First-principles data

crystal, case, functional, remark, result
the gas-phase reaction HfCp2(NEtMe)2 → HfCp2(NEtMe) + NEtMe, -, a collision-limit estimate on ωB97M-V//PBE0-D3(BJ), not checked against measurements, "log10(k∞,max/s⁻¹) at 200 °C -13.4; log10(k∞,max/s⁻¹) at 300 °C -7.4; log10(k∞,max/s⁻¹) at 400 °C -3.2"
gas-phase reaction [GaI3]2 → 2 GaI3, -, a collision-limit estimate on ωB97M(2)//PBE0-D3(BJ), not checked against measurements, "log10(k∞,max/s⁻¹) at 200 °C 10.6; log10(k∞,max/s⁻¹) at 300 °C 12.1"
gas-phase reaction Fe(CO)4(CNMe) → Fe(CO)3(CNMe) + CO, CNMe: methyl isocyanide, a collision-limit estimate on ωB97M(2)//PBE0-D3(BJ), not checked against measurements; far from the other functionals; a ground state's spin is unsure, "log10(k∞,max/s⁻¹) at 200 °C -8.7; log10(k∞,max/s⁻¹) at 300 °C -3.6; log10(k∞,max/s⁻¹) at 400 °C -0.1"
gas-phase reaction [CdH2]2 → 2 CdH2, -, a collision-limit estimate on CCSD(T)//PBE0-D3(BJ), not checked against measurements; the dimer is a loose pair, "log10(k∞,max/s⁻¹) at 200 °C 12.1; log10(k∞,max/s⁻¹) at 300 °C 12.5; log10(k∞,max/s⁻¹) at 400 °C 12.7"
the gas-phase reaction InCl(NMe2)2 → In(NMe2)2 + Cl, -, a collision-limit estimate on ωB97M-V//PBE0-D3(BJ), not checked against measurements; a structure keeps a stray imaginary mode, "log10(k∞,max/s⁻¹) at 200 °C -27.3; log10(k∞,max/s⁻¹) at 300 °C -19.5; log10(k∞,max/s⁻¹) at 400 °C -14.0"
the gas-phase reaction Hf(NMe2)(OH)3 → Hf(OH)3 + NMe2, -, a collision-limit estimate on ωB97M-V//PBE0-D3(BJ), not checked against measurements, "log10(k∞,max/s⁻¹) at 200 °C -22.8; log10(k∞,max/s⁻¹) at 300 °C -15.6; log10(k∞,max/s⁻¹) at 400 °C -10.5"
gas-phase reaction [ZnMeF]2 → 2 ZnMeF, -, a collision-limit estimate on r2SCAN-D4//PBE0-D3(BJ), not checked against measurements, "log10(k∞,max/s⁻¹) at 200 °C 3.5; log10(k∞,max/s⁻¹) at 300 °C 5.7; log10(k∞,max/s⁻¹) at 400 °C 7.3"
gas-phase reaction ZrBr2 → ZrBr + Br, -, a collision-limit estimate on ωB97M(2)//PBE0-D3(BJ), not checked against measurements; a ground state's spin is unsure; spin-orbit coupling is treated only roughly, "log10(k∞,max/s⁻¹) at 200 °C -35.6; log10(k∞,max/s⁻¹) at 300 °C -26.7; log10(k∞,max/s⁻¹) at 400 °C -20.4"
gas-phase reaction HfCp(NMe2)3 → Hf(NMe2)3 + Cp, -, a collision-limit estimate on ωB97M(2)//PBE0-D3(BJ), not checked against measurements, "log10(k∞,max/s⁻¹) at 200 °C -27.9; log10(k∞,max/s⁻¹) at 300 °C -19.5; log10(k∞,max/s⁻¹) at 400 °C -13.6"
gas-phase reaction [ZnCl(OEt)]2 → 2 ZnCl(OEt), -, a collision-limit estimate on ωB97M(2)//PBE0-D3(BJ), not checked against measurements, "log10(k∞,max/s⁻¹) at 200 °C -1.6; log10(k∞,max/s⁻¹) at 300 °C 2.1; log10(k∞,max/s⁻¹) at 400 °C 4.7"
gas-phase reaction SnMe3(nBu) → SnMe3 + nBu, -, a collision-limit estimate on ωB97M-V//PBE0-D3(BJ), not checked against measurements, "log10(k∞,max/s⁻¹) at 200 °C -11.0; log10(k∞,max/s⁻¹) at 300 °C -5.6; log10(k∞,max/s⁻¹) at 400 °C -1.8"
gas-phase reaction Ir(allyl)(cod) → Ir(allyl) + cod, "cod: 1,5-cyclooctadiene", a collision-limit estimate on ωB97M-V//PBE0-D3(BJ), not checked against measurements, "log10(k∞,max/s⁻¹) at 200 °C -21.4; log10(k∞,max/s⁻¹) at 300 °C -14.2; log10(k∞,max/s⁻¹) at 400 °C -9.1"
gas-phase reaction TaF(OH)4 → TaF(OH)3 + OH, -, a collision-limit estimate on PBE0-D3(BJ), not checked against measurements, "log10(k∞,max/s⁻¹) at 200 °C -32.0; log10(k∞,max/s⁻¹) at 300 °C -23.0; log10(k∞,max/s⁻¹) at 400 °C -16.6"
gas-phase reaction W(NtBu)2(OMe)2 → W(NtBu)2(OMe) + OMe, -, a collision-limit estimate on ωB97M(2)//PBE0-D3(BJ), not checked against measurements, "log10(k∞,max/s⁻¹) at 200 °C -26.8; log10(k∞,max/s⁻¹) at 300 °C -18.6; log10(k∞,max/s⁻¹) at 400 °C -12.9"
the gas-phase reaction MoO(OtBu)4 → MoO(OtBu)3 + OtBu, -, a collision-limit estimate on r2SCAN-D4//PBE0-D3(BJ), not checked against measurements, "log10(k∞,max/s⁻¹) at 200 °C -6.7; log10(k∞,max/s⁻¹) at 300 °C -1.8; log10(k∞,max/s⁻¹) at 400 °C 1.6"
gas-phase reaction CoCl2(C2H4) → CoCl2 + C2H4, -, a collision-limit estimate on ωB97M-V//PBE0-D3(BJ), not checked against measurements, "log10(k∞,max/s⁻¹) at 200 °C 11.2; log10(k∞,max/s⁻¹) at 300 °C 12.0; log10(k∞,max/s⁻¹) at 400 °C 12.6"
gas-phase reaction Ir(iPr-amd)(C2H4)2 → Ir(iPr-amd)(C2H4) + C2H4, "iPr-amd: N,N'-diisopropylacetamidinato", a collision-limit estimate on ωB97M-V//PBE0-D3(BJ), not checked against measurements, "log10(k∞,max/s⁻¹) at 200 °C -1.1; log10(k∞,max/s⁻¹) at 300 °C 2.5; log10(k∞,max/s⁻¹) at 400 °C 5.0"
gas-phase reaction Ba(NEtMe)2 → Ba(NEtMe) + NEtMe, -, a collision-limit estimate on PBE0-D3(BJ), not checked against measurements, "log10(k∞,max/s⁻¹) at 200 °C -8.1; log10(k∞,max/s⁻¹) at 300 °C -3.3; log10(k∞,max/s⁻¹) at 400 °C 0.1"
the gas-phase reaction TiCl3(OtBu) → TiCl2(OtBu) + Cl, -, a collision-limit estimate on CCSD(T)//PBE0-D3(BJ), not checked against measurements, "log10(k∞,max/s⁻¹) at 200 °C -25.7; log10(k∞,max/s⁻¹) at 300 °C -18.2; log10(k∞,max/s⁻¹) at 400 °C -12.9"
gas-phase reaction HfCp2(OMe)2 → HfCp2(OMe) + OMe, -, a collision-limit estimate on r2SCAN-D4//PBE0-D3(BJ), not checked against measurements, "log10(k∞,max/s⁻¹) at 200 °C -24.5; log10(k∞,max/s⁻¹) at 300 °C -16.9; log10(k∞,max/s⁻¹) at 400 °C -11.6"
gas-phase reaction PtF2 → PtF + F, -, a collision-limit estimate on ωB97M(2)//PBE0-D3(BJ), not checked against measurements; spin-orbit coupling is treated only roughly, "log10(k∞,max/s⁻¹) at 200 °C -29.4; log10(k∞,max/s⁻¹) at 300 °C -21.3; log10(k∞,max/s⁻¹) at 400 °C -15.6"
gas-phase reaction [AlH2(NMe2)]2 → 2 AlH2(NMe2), -, a collision-limit estimate on PBE0-D3(BJ), not checked against measurements, "log10(k∞,max/s⁻¹) at 200 °C -5.8; log10(k∞,max/s⁻¹) at 300 °C -1.4; log10(k∞,max/s⁻¹) at 400 °C 1.6"
gas-phase reaction SnBr → Sn + Br, -, a collision-limit estimate on r2SCAN-D4//PBE0-D3(BJ), not checked against measurements; spin-orbit coupling is treated only roughly, "log10(k∞,max/s⁻¹) at 200 °C -21.7; log10(k∞,max/s⁻¹) at 300 °C -15.5; log10(k∞,max/s⁻¹) at 400 °C -11.1"
gas-phase reaction GaMe2(acac) → GaMe2 + acac, acac: acetylacetonato, a collision-limit estimate on PBE0-D3(BJ), not checked against measurements, "log10(k∞,max/s⁻¹) at 200 °C -28.2; log10(k∞,max/s⁻¹) at 300 °C -19.7; log10(k∞,max/s⁻¹) at 400 °C -13.7"
gas-phase reaction GeCl3(dmp) → GeCl3 + dmp, dmp: 3-dimethylaminopropyl, a collision-limit estimate on ωB97M-V//PBE0-D3(BJ), not checked against measurements, "log10(k∞,max/s⁻¹) at 200 °C -15.6; log10(k∞,max/s⁻¹) at 300 °C -9.2; log10(k∞,max/s⁻¹) at 400 °C -4.6"
gas-phase reaction SiH(NMe2)3 → Si(NMe2)3 + H, -, a collision-limit estimate on ωB97M(2)//PBE0-D3(BJ), not checked against measurements, "log10(k∞,max/s⁻¹) at 200 °C -26.4; log10(k∞,max/s⁻¹) at 300 °C -18.8; log10(k∞,max/s⁻¹) at 400 °C -13.4"
gas-phase reaction BCl2(OSiH3) → BCl2 + OSiH3, -, a collision-limit estimate on ωB97M-V//PBE0-D3(BJ), not checked against measurements, "log10(k∞,max/s⁻¹) at 200 °C -50.3; log10(k∞,max/s⁻¹) at 300 °C -38.2; log10(k∞,max/s⁻¹) at 400 °C -29.7"
gas-phase reaction ScCp2(OiPr) → ScCp2 + OiPr, -, a collision-limit estimate on CCSD(T)//PBE0-D3(BJ), not checked against measurements, "log10(k∞,max/s⁻¹) at 200 °C -31.5; log10(k∞,max/s⁻¹) at 300 °C -22.5; log10(k∞,max/s⁻¹) at 400 °C -16.2"
gas-phase reaction ZrCl4(SMe2) → ZrCl4 + Me2S, -, a collision-limit estimate on ωB97M-V//PBE0-D3(BJ), not checked against measurements, "log10(k∞,max/s⁻¹) at 200 °C 9.6; log10(k∞,max/s⁻¹) at 300 °C 11.0; log10(k∞,max/s⁻¹) at 400 °C 12.0"
the gas-phase reaction MoCl → Mo + Cl, -, a collision-limit estimate on CCSD(T)//PBE0-D3(BJ), not checked against measurements, "log10(k∞,max/s⁻¹) at 200 °C -25.3; log10(k∞,max/s⁻¹) at 300 °C -18.3; log10(k∞,max/s⁻¹) at 400 °C -13.5"
gas-phase reaction Ga(CF3)3 → Ga(CF3)2 + CF3, -, a collision-limit estimate on ωB97M(2)//PBE0-D3(BJ), not checked against measurements, "log10(k∞,max/s⁻¹) at 200 °C -12.4; log10(k∞,max/s⁻¹) at 300 °C -6.7; log10(k∞,max/s⁻¹) at 400 °C -2.8"
gas-phase reaction GeI4 → GeI3 + I, -, a collision-limit estimate on ωB97M-V//PBE0-D3(BJ), not checked against measurements, "log10(k∞,max/s⁻¹) at 200 °C -5.0; log10(k∞,max/s⁻¹) at 300 °C -1.0; log10(k∞,max/s⁻¹) at 400 °C 1.8"